Computed values

crystal, system, method, remark, result
AlBr2I* -> AlBr2* + I* on γ-TiAl(110) with Al termination, -, rev-vdW-DF2, this method puts whole depositions too far uphill, reaction energy (each species adsorbed separately) -0.02 eV
the reaction cyclo[CH(O)CHCHCHCH]* → cyclo[CCHCH(O)CHCH]* + H* on Mo(321), -, r2SCAN+rVV10//rev-vdW-DF2, not checked against measurements, reaction energy (each species adsorbed separately) -0.18 eV
a-SiO2 with an OH site density of 4.1 sites/nm², "reaction [CHO2]* + Hf(NMe2)4 → NMe2* + [CHO2]Hf(NMe2)3 (Hf(NMe2)4 = tetrakis(dimethylamido)hafnium) at a full inhibitor layer of HCOOH (bound by HCOOH + OH* → CHO2* + H2O; 4.1 per nm²), less one molecule per cell,, simulation cell cross-section 1.45 nm²", rev-vdW-DF2//r2SCAN+rVV10, not checked against measurements; one patch of a glass that a learned potential made; the slab has a lower form, reaction energy (from the separated reactants to the adsorbed products) -1.46 eV; reaction energy (from the separated reactants to the separated products) -0.91 eV
H2* + O* → OH* + H* on Ru(10-15) (8.9 O/nm² precoverage), cell cross-section 1.35 nm^2, rev-vdW-DF2, "not checked against measurements; the layer rearranges into a higher form than its reference, and a lower one may exist; the search may have missed a lower arrangement of the layer", reaction energy (each species adsorbed separately) -0.84 eV
conversion of adsorbed Al(CH3)3 and adsorbed TiI4 into adsorbed Al(CH3)3I and adsorbed TiI3 on Al-terminated Al3Ti(110), -, optB88-vdW//rev-vdW-DF2, this method puts whole depositions too far uphill, reaction energy (each species adsorbed separately) 0.14 eV
Si0.5Ge0.5(100) 2×1 with a single H bonded to each dimer atom, "etch step (*Ge)2SiH2 + H(g) → (*Ge)SiH3 + *Ge• (H• breaking the Si-Ge back bond, from the Si side; once the site has reacted with 1 H2), 1.22 nm² cell, Si site starting with 1.49 and 1.49 Å bonds to H and 2.38 and 2.38 Å bonds to Ge", rev-vdW-DF2//r2SCAN+rVV10, not checked against measurements; its electronic state is in doubt; one random arrangement of the alloy, reaction energy (from the separated reactants to the product) -1.40 eV
reaction Ti(CH3CH(CH3)O)(CH3C(CH3)O)* → Ti(CH3CH(CH3)O)* + CH3C(CH3)O* on Si/Ti-terminated C54-TiSi2(131) (axes a < b < c), -, r2SCAN+rVV10//rev-vdW-DF2, this method puts whole depositions too far uphill, reaction energy (each species adsorbed separately) 1.15 eV
reaction CH3C* → CH2C* + H* on Ru/Si-terminated CsCl-type RuSi(110), -, RPBE//rev-vdW-DF2, not checked against measurements, reaction energy (each species adsorbed separately) 0.19 eV
a-HfO2 with an OH site density of 6.7 sites/nm², "reaction O-H* + WF6 → O-WF5* + HF, simulation cell cross-section 1.19 nm²", rev-vdW-DF2//r2SCAN+rVV10, not checked against measurements; one patch of a glass that a learned potential made, reaction energy (from the separated reactants to the adsorbed products) -1.44 eV; reaction energy (from the separated reactants to the separated products) -0.78 eV; desorption energy of the gaseous product 0.65 eV
OH_ads → H_ads + O_ads on the (110) surface of tungsten, -, optB88-vdW//rev-vdW-DF2, not checked against measurements, reaction energy (each species adsorbed separately) -1.27 eV
the reaction WOCl* → WO* + Cl* on Si-terminated tetragonal WSi2(112), -, rev-vdW-DF2, this method puts whole depositions too far uphill, reaction energy (each species adsorbed separately) 0.09 eV
reaction NbCp2* → Nb(cyclo[CCHCHCHCH])(Cp)* + H* on Si-terminated NbSi2(10-12), -, optB88-vdW//rev-vdW-DF2, this method puts whole depositions too far uphill, reaction energy (each species adsorbed separately) -0.88 eV
CHCHCHCCHO + O → CCHCHCCHO + OH reaction with all species adsorbed on Ir(111), -, optB88-vdW//rev-vdW-DF2, not checked against measurements, reaction energy (each species adsorbed separately) 0.33 eV
dissociation of adsorbed CH2CH into adsorbed CH2C and H on Mo/Si-terminated tetragonal MoSi2(110), -, r2SCAN+rVV10//rev-vdW-DF2, not checked against measurements, reaction energy (each species adsorbed separately) -0.32 eV
CH3NC(CH3)NCH2O(ads) → CH3NC(CH3)NCHO(ads) + H(ads) on the Cu(111) surface, -, r2SCAN+rVV10//rev-vdW-DF2, not checked against measurements, reaction energy (each species adsorbed separately) -0.35 eV
O–O bond breaking (O2* → 2 O*) on Rh(111) at an acac precoverage of 1.9 per nm², "1.57 nm² cell, acac: acetylacetonate", r2SCAN+rVV10//rev-vdW-DF2, not checked against measurements; the slab's lower magnetic state isn't used, reaction energy (each species adsorbed separately) -2.71 eV
bare TiN(100), "reaction Mo(NtBu)2(NMe2)2 → Mo(NtBu)2(NMe2)* + NMe2* (Mo(NtBu)2(NMe2)2 = bis(tert-butylimido)bis(dimethylamido)molybdenum) at a full inhibitor layer of trimethoxy(propyl)silane (bound by Si(nPr)(OMe)3 → SiC5H13O2* + CH3O*; 1.7 per nm²), less one molecule per cell,, 1.78 nm² cell", optB88-vdW//r2SCAN+rVV10, not checked against measurements, reaction energy (from the separated reactants to the adsorbed products) -1.55 eV
"monoclinic ZrO2(-111), hydroxylated (4.5 bridging OH per nm²)", "reaction O-[C4H12NSi]* + Zr(NMe2)4 → O-Zr(NMe2)3* + [C4H12NSi]NMe2* (Zr(NMe2)4 = tetrakis(dimethylamido)zirconium) at a full inhibitor layer of bis(dimethylamino)dimethylsilane (bound by SiMe2(NMe2)2 + H* → SiC4H12N* + C2H7N; 2.3 per nm²), less one molecule per cell,, simulation cell cross-section 1.33 nm²", r2SCAN+rVV10, not checked against measurements; other bonds change too, reaction energy (from the separated reactants to the adsorbed products) 0.38 eV
reaction N2H4* + CH3O* → CH3OH* + NH2NH* on N-terminated ε-TaN(10-11), -, optB88-vdW//rev-vdW-DF2, not checked against measurements, reaction energy (each species adsorbed separately) 0.35 eV
Al–F bond cleavage in adsorbed Al(N(CH3)2)F to give adsorbed Al(N(CH3)2) and F on Al/Rh-terminated RhAl(110), -, RPBE//rev-vdW-DF2, this method puts whole depositions too far uphill, reaction energy (each species adsorbed separately) 0.69 eV
CHOH* → CH* + OH* on Al/Ir-terminated IrAl(110), -, rev-vdW-DF2, not checked against measurements, reaction energy (each species adsorbed separately) -0.18 eV
cyclo[CH(SiI)CHCHCHCH]_ads → cyclo[CH(Si)CHCHCHCH]_ads + I_ads at the Ni/Si-terminated NiSi(111) surface, -, RPBE//rev-vdW-DF2, not checked against measurements, reaction energy (each species adsorbed separately) -0.74 eV
amorphous Ta2O5 with 4.7 OH per nm², "reaction O-H* + Ru(EtCp)2 → O-Ru(EtCp)* + EtCpH (Ru(EtCp)2 = bis(ethylcyclopentadienyl)ruthenium) at a full inhibitor layer of aniline (bound by aniline + OH* → C6H6N* + H2O; 3.9 per nm²), less one molecule per cell,, 1.27 nm² cell", rev-vdW-DF2//r2SCAN+rVV10, not checked against measurements; one patch of a glass that a learned potential made; the slab has a lower form, reaction energy (from the separated reactants to the adsorbed products) 0.40 eV; reaction energy (from the separated reactants to the separated products) 2.12 eV